DFT results

At the vdW-DF2 level, Ti(NMe2)4 adsorbed on bare Mo(110) (coverage 0.89 per nm², intact) shows a shortest bond from adsorbate N to surface Mo of 2.33 Å.

According to transition-state theory on HSE06-D3(BJ)//r2SCAN+rVV10, the reaction O-H* + RuCp2 → O-Ru(C5H5)* + CpH (first ligand exchange) on hydroxylated monoclinic HfO2(-111) with 2.3×10¹⁴ cm⁻² terminal and 2.3×10¹⁴ cm⁻² bridging OH groups (1.31 nm² cell) (remark: r2SCAN+rVV10 missed its lab check on barriers; the products lie above the transition state; the reference surface relaxed to a lower form) has a log10 of the rate constant of crossing the barrier in s⁻¹ (from the adsorbed state, 100 °C) of -15.1, a log10 of the rate constant of crossing the barrier in s⁻¹ (from the adsorbed state, 200 °C) of -9.3, a log10 of the rate constant of crossing the barrier in s⁻¹ (from the adsorbed state, 300 °C) of -5.4 and a log10 of the rate constant of crossing the barrier in s⁻¹ (from the adsorbed state, 400 °C) of -2.8.

At the r²SCAN level, the N dopant at the O site of amorphous In-Ga-O with cation ratio In:Ga = 3:1 (at an O site originally bonded to In at 2.06 Å, In at 2.07 Å, In at 2.10 Å) (remark: a learned potential made the glass; not checked against measurements, and a related check on crystals missed; a single hole may be bound too weakly; one site in one model; in a larger cell the conduction band may take its electrons) shows an effective correlation energy U of 0.82 eV.

According to rev-vdW-DF2, a supported Rh_2 cluster on a (2×1)-reconstructed Si0.5Ge0.5(100) slab with fully H-capped dimers (one H on each of the two atoms) (lowest form found, including any reaction with the surface) (remark: the same calculation in r2SCAN+rVV10 missed its lab check; an atom lies within the surface; it reacts with the surface, and a lower structure may well be missing) has a binding energy per atom against isolated adatoms (positive if bound) of 0.04 eV, an energy per atom relative to the bulk metal of 0.99 eV and a binding energy per atom against free atoms (positive if bound) of 5.12 eV.

According to PBEsol with spin–orbit coupling + Landauer transport, the Σ27 (115)[1-10] symmetric tilt grain boundary in bcc W (remark: the same calculation in r2SCAN missed its lab check) has a specific resistance of 1.43 fΩ m², a mean electron reflection probability of 53.7 % and a Landauer conductance per area of 0.3763 ×10¹⁵ S/m².

According to HSE06 on r2SCAN+rVV10 geometries, the polar Pca2₁ phase of HfO2 with 6.25 cat.% Lu and 6.25 cat.% Nb (stress-free, one quasi-random Hf28Lu2Nb2O64 cell, uniform polarization reversal with oxygen crossing the cation planes, through Pbcm) has a computed band gap (at the transition state) of 4.72 eV.

At the scalar-relativistic PBE0 level, an isolated neutral Cl–Mn atom pair (lowest electronic state found, relative to the separate atoms) (remark: not checked against measurements) shows an interaction energy (1.8 Å apart) of -1.731 eV and an interaction energy (2 Å apart) of -3.363 eV.

At the scalar-relativistic r2SCAN level, an isolated neutral Al–V atom pair (lowest electronic state found, positive if the V end is positive) shows a dipole moment (0.45 Å apart) of 4.98 D, a dipole moment (0.5 Å apart) of 4.76 D, a dipole moment (0.6 Å apart) of 3.84 D, a dipole moment (0.7 Å apart) of 2.22 D, a dipole moment (0.8 Å apart) of 2.00 D and a dipole moment (0.9 Å apart) of 1.85 D.